Computed values

* low-density amorphous InGaZnO4 (5.24 g/cm³), Ga atom (with a share of the trapped electrons; neighbours O at 1.86, 1.89 and 1.90 Å; nearest metal In at 2.64 Å; 4.2 Å from the defect) at interstitial H (charge -1; as a hydroxyl; nearest metals Zn at 2.5 Å, Ga at 2.5 Å, In at 2.6 Å, In at 2.7 Å and Zn at 3.0 Å): r2SCAN (remark: such values missed their lab check; a learned potential made the glass; metals trap two of the electrons, and in HSE06 such forms are almost never as stable as charge +1; includes a lasting rearrangement of the glass) ⁷¹Ga quadrupole coupling C_Q (eQV_zz/h) 14.2 MHz, EFG tensor asymmetry 0.74
* amorphous Ga2O3, Ga atom (bonded to 5 O; 3.94 Å from the defect) at interstitial H (charge -1; as a hydroxyl; nearest metals Ga at 2.5 Å, Ga at 2.6 Å, Ga at 2.6 Å, Ga at 2.7 Å and Ga at 3.0 Å): HSE06 on r2SCAN geometries (remark: such values missed their lab check; a learned potential made the glass; metals trap two of the electrons, and in HSE06 such forms are almost never as stable as charge +1) ⁷¹Ga quadrupole coupling C_Q (eQV_zz/h) 15.7 MHz